Calculated properties

According to RPBE//r²SCAN+rVV10, the reaction Zr* + F* + H(Me2amd)(g) → Zr(Me2amd)* + HF(g) (Me2amd = N,N'-dimethylacetamidinate) at a top Zr atom (originally bonded to already come out onto the surface, 6.4 Å from its site, and has 6 F) on fluorine-terminated m-ZrO$_2$(-111) with a F surface density of 18.0 nm⁻² (1.33 nm² cell of a rebuilt version of the surface) (remark: not checked against measurements; includes a rearrangement of the surface; the surface has many rebuilt forms, and lower ones may exist; the surface is metastable, as it has a lower form) has an energy of reaction for ligand uptake of 1.15 eV. At the HISS level, V_O near the a-HfO$_2$/a-InGa$_3$Zn$_2$O$_8$ interface (0.9 Å into the amorphous HfO2 from interface 2, total charge +1, reaction: H in the O vacancy → the vacancy + H on a nearby anion) (remark: one path at one site in one model; the products have a lower arrangement; not checked against measurements) shows a reverse barrier of 0.14 eV and an energy of the final state relative to the initial state of 1.64 eV. At the LAK on r²SCAN geometries level, an O atom (bonded to 3 In and 1 Zn at 2.01 to 2.35 Å) in amorphous In-Zn oxide (In:Zn = 5:1) (defect-free, quenched sample 1) (remark: such values missed their lab check; a learned potential made the glass) shows a C_Q(¹⁷O) of -1.70 MHz. According to PBEsol, the band of the umbrella of GeH3 bonded to Si (one mode per cell) at the reacting site after the step GeH4(g) → GeH3* + H* (at the two atoms of one dimer (bare Si and bare Si)) on clean Si(001)-2×1 (2.4 nm² cell) (remark: not checked against measurements; the product may have lower forms) has an IR band intensity per simulation cell (electric field along the surface normal) of 90 km/mol. According to r²SCAN on r²SCAN+rVV10 geometries, reacted WCl5 (split into Cl3W (on Ru) and 2 × Cl (on Ru)) on pristine ruthenium (0001) substrate (surface coverage 0.99 nm⁻²) (remark: other products may be lower) has a work function with the adsorbate present of 5.25 eV. According to DD-PBE0 on r²SCAN geometries, an extra K atom in amorphous WO3 (Fermi level at mid-gap) (remark: not checked against measurements; a learned potential made the glass) has a thermodynamically stable charge state of 1 e. According to PBEsol on r²SCAN+rVV10 geometries, B in place of Al at the 180° domain wall on (21-30) in wurtzite AlN (an IDB* with a kink every 2½ cells, whose step moves those kinks, at -2% biaxial strain across the polar axis, charge 0, one defect per 81 Å² of wall) (remark: not checked against measurements) has an activation energy for the domain wall to step through the defect (easier direction) of 0.870 eV, an activation energy for the domain wall to step through the defect (harder direction) of 0.875 eV, a highest overall energy barrier for domain-wall motion past the defect in the easier direction of 1.448 eV, an overall migration barrier of the domain wall past the defect in the harder direction of 1.448 eV and a domain-wall motion barrier without the defect, for the same wall area of 1.161 eV. At the r2SCAN level, an In atom (bonded to 5 O; 3.95 Å from the defect) at interstitial H (charge -1; as H on metal; nearest metals In at 1.8 Å, Ga at 2.3 Å, Ga at 2.9 Å, In at 3.0 Å and Ga at 3.2 Å) in indium gallium oxide (amorphous, 1 In per 1 Ga) (remark: such values missed their lab check, which had only other elements; a learned potential made the glass; usually not the lowest form at this charge) shows a C_Q (e²qQ/h) of ¹¹⁵In of 183 MHz and an electric field gradient asymmetry parameter of 0.81. According to harmonic transition-state theory on rev-vdW-DF2, the reaction Mo(CO)6* + O* → Mo(CO)5* + CO2* on Mo(110) precovered with 9.1 O per nm² (1.75 nm² cell) (remark: this method missed its lab check on clean surfaces' barriers; the barrier may be too high, as the path starts above the reactants' lowest state; the saddle has no imaginary mode on a rigid slab; may be too fast, as any rise to the separated fragments isn't counted) has a log10(k$_f$/s⁻¹) at 200 °C, per site at unit coverages of -13.8, a log10(k$_f$/s⁻¹) at 300 °C, per site at unit coverages of -9.3 and a log10(k$_f$/s⁻¹) at 400 °C, per site at unit coverages of -6.2. At the r2SCAN level, an O atom (bonded to 1 In, 1 Ga and 2 Zn; 2.47 Å from the defect) at an O vacancy holding two H (charge 0; as two H on metals; the missing O was bonded to 3 In and 1 Zn; nearest metals Zn at 2.1 Å, In at 2.2 Å, In at 2.3 Å, In at 2.5 Å and Zn at 3.1 Å) in a-In–Ga–Zn–O with cation ratio In:Ga:Zn = 4:2:3 (remark: such values missed their lab check; a learned potential made the glass) shows a C_Q(¹⁷O) of -2.09 MHz and an electric field gradient asymmetry parameter of 0.83. At the r²SCAN+rVV10 level, a rearranged form of fluorinated rutile TiO2(110), with terminal F and bridging F, after replacing 3.5 O per nm² by 2 F each (lateral cell area of 1.15 nm²) (remark: a rebuilt layer, which a real surface needn't reach; sensitive to the slab's thickness) shows a Q$_{Bader}$ (mean, before modification) of surface Ti that ends up bonded to 1 added F of 2.37 e, a ⟨q$_{Bader}$⟩ after modification, surface Ti coordinated by 1 added F of 2.39 e, a ⟨d⟩ before modification (intact back bonds to F and O, surface Ti receiving 1 added F) of 1.978 Å and a mean bond distance ⟨r⟩ after surface treatment for the surviving backbonds to F and O of a surface Ti atom with 1 newly attached F of 1.933 Å. At the r2SCAN level, polar orthorhombic (Pca21) ZrO2 with Al on 6.25% of the cation sites and Ta on 6.25% of the cation sites (stress-free, one quasi-random Zr28Al2Ta2O64 cell, single domain, axis 1 the long one and 3 along the polarization as counted from fluorite) (remark: not checked against measurements) shows a stiffness matrix element C44 of 80 GPa, a stiffness matrix element C55 of 62 GPa and a stiffness matrix element C66 of 103 GPa.